Computed values

Q: What does r2SCAN give for a film of MoPt$_{2}$Si$_{3}$ on GaSb(100)?
A: The interface energy per unit area is 0.68 J/m².